Simulation summary

Formula  Space group  System  Method  Remark  Defect formation energy [eV]
monoclinic In3AlP3Sb  Pm  neutral antisite aluminum on the indium sublattice (Al_In) (next to 4 P), 32-atom host supercell, chemical potentials taken from the elemental phases  PBEsol  -  -0.31
URuSn  P31m  neutral Sn vacancy, 27-atom cell, from the pure elements  PET-OMat-S (machine-learned potential)  -  1.25
monoclinic Mg3Zn3S4Se2  Cm  neutral vacancy on the zinc sublattice (V_Zn) (site 2 of 3), 36-atom host supercell, chemical potentials taken from the elemental phases  PBEsol  -  3.59
monoclinic K3NaZn2Sn2  Pm  neutral hydrogen interstitial (H_i), 32-atom host supercell, chemical potentials taken from the elemental phases  r2SCAN  -  0.42
orthorhombic Mg3Cd4ZnO8  Pmm2  neutral vacancy on the magnesium sublattice (V_Mg) (site 2 of 2), 32-atom host supercell, chemical potentials taken from the elemental phases  PBEsol  -  7.12
rhombohedral Al4HfZr2C6  R-3m  neutral vacancy on the carbon sublattice (V_C) (next to 3 Al and 3 Zr), 52-atom host supercell, chemical potentials taken from the elemental phases  PBEsol  -  0.84
CaZnSi  P63/mmc  neutral Zn vacancy, 54-atom cell, from the pure elements  r²SCAN+D3(BJ)  -  1.58
trigonal Ta2CrMn8Al  P3m1  neutral vacancy on the manganese sublattice (V_Mn) (next to 3 Al, 6 Mn and 3 Ta), 36-atom host supercell, chemical potentials taken from the elemental phases  PET-OMat-S (machine-learned potential)  -  2.61
tetragonal MnPd9Ni2  P4/mmm  neutral antisite manganese on the palladium sublattice (Mn_Pd) (site 1 of 4), 48-atom host supercell, chemical potentials taken from the elemental phases  r2SCAN  doubtful: the cells may be in different spin or electronic states, so their differences needn't come from the stated change  -0.94
monoclinic MgCd4SeTe4  Cm  neutral krypton interstitial (Kr_i), 30-atom host supercell, chemical potentials taken from the elemental phases  PBEsol  -  2.48
cubic CaLaAuCu  F-43m  neutral antisite gold on the lanthanum sublattice (Au_La), 32-atom host supercell, chemical potentials taken from the elemental phases  PBEsol  doubtful  1.43
tetragonal Fe2Co3  I4/mmm  neutral antisite iron on the cobalt sublattice (Fe_Co) (8-fold site), 25-atom simulation cell, Fe-rich chemical potentials  SevenNet-0 (machine-learned potential)  doubtful: it relaxed to a cell whose proportions differ from the given one's by over 8%  0.37
monoclinic TiCu7Al5  C2  neutral vacancy on the aluminum sublattice (V_Al) (next to 5 Al, 8 Cu and 1 Ti), 26-atom host supercell, chemical potentials taken from the elemental phases  PET-MAD-S 1.6 (machine-learned potential)  -  2.23
PdSn2  Fm-3m  neutral Pd-on-Sn antisite, 24-atom cell, Sn-rich  PET-OMat-S (machine-learned potential)  -  0.82
tetragonal NaAgGa2S4  I-4  neutral antisite sulfur on the silver sublattice (S_Ag), 32-atom host supercell, chemical potentials taken from the elemental phases  PBEsol  -  1.86
MoCu3Se4  P-43m  neutral Se vacancy, 32-atom cell, from the pure elements  vdW-DF3-opt1  doubtful: it includes the strain energy of another functional's geometry  2.83
tetragonal Ba2Rh3IrSn4  P-4m2  neutral iridium interstitial (Ir_i), 30-atom host supercell, chemical potentials taken from the elemental phases  GAM  doubtful: it includes the strain energy of another functional's geometry  2.27
triclinic AuGaTe2  P1  neutral vacancy on the gold sublattice (V_Au) (site 1 of 2), 32-atom host supercell, chemical potentials taken from the elemental phases  BLYP  doubtful: it includes the strain energy of another functional's geometry  0.20
tetragonal TiRhCo2  P4/mmm  neutral vacancy on the titanium sublattice (V_Ti), 32-atom host supercell, chemical potentials taken from the elemental phases  r²SCAN+rVV10  doubtful: the cells may be in different spin or electronic states, so their differences needn't come from the stated change  0.69
tetragonal Mg2Ir2Si  P4/mbm  neutral vacancy on the magnesium sublattice (V_Mg), 40-atom host supercell, chemical potentials taken from the elemental phases  optPBE-vdW  doubtful: it includes the strain energy of another functional's geometry  1.28
rhombohedral Ti6NbMoC4  R3m  neutral vacancy on the carbon sublattice (V_C) (next to 1 Mo, 1 Nb and 4 Ti), 24-atom host supercell, chemical potentials taken from the elemental phases  HSE06  doubtful: it includes the strain energy of another functional's geometry  2.77
orthorhombic V5Au  Cmmm  neutral antisite gold on the vanadium sublattice (Au_V) (site 2 of 3), 24-atom simulation cell, Au-rich chemical potentials  r2SCAN  -  0.37
rhombohedral Zr3TaC2N2  R-3m  neutral vacancy on the carbon sublattice (V_C), 32-atom host supercell, chemical potentials taken from the elemental phases  SevenNet-0 (machine-learned potential)  -  1.51
monoclinic Ta4Nb4AsP7  Cm  neutral vacancy on the niobium sublattice (V_Nb) (site 4 of 4), 32-atom host supercell, chemical potentials taken from the elemental phases  r²SCAN+SOC  doubtful: it includes the strain energy of another functional's geometry  4.71
rhombohedral Ta2CrFe3  R-3m  neutral vacancy on the chromium sublattice (V_Cr), 24-atom host supercell, chemical potentials taken from the elemental phases  rMS-RPBEl  doubtful: it includes the strain energy of another functional's geometry  2.02
BaZnGa  P63/mmc  neutral Zn-on-Ga antisite, 24-atom cell, from the pure elements  PBEsol  -  0.48
monoclinic La2Pd4P3  C2  neutral antisite phosphorus on the palladium sublattice (P_Pd) (4-fold site), 36-atom host supercell, chemical potentials taken from the elemental phases  SevenNet-l3i5 (machine-learned potential)  -  1.32
hexagonal CoNiAs  P-62m  neutral vacancy on the cobalt sublattice (V_Co), 27-atom host supercell, chemical potentials taken from the elemental phases  PBEsol  -  -0.11
tetragonal TiIr2In  I4/mmm  neutral antisite indium on the titanium sublattice (In_Ti), 32-atom host supercell, chemical potentials taken from the elemental phases  SevenNet-l3i5 (machine-learned potential)  -  1.81
tetragonal Mg3AgIn12  P4/mmm  neutral vacancy on the indium sublattice (V_In) (site 1 of 5), 32-atom host supercell, chemical potentials taken from the elemental phases  PET-OMAD-S (machine-learned potential)  -  0.38
tetragonal TaW7  P-4m2  neutral vacancy on the tungsten sublattice (V_W) (site 1 of 3), 32-atom simulation cell, W-rich chemical potentials  PBEsol  -  4.26
orthorhombic InPb2I5  Fmmm  neutral iodine interstitial (I_i), 32-atom host supercell, chemical potentials taken from the elemental phases  LAK  doubtful: it includes the strain energy of another functional's geometry  2.20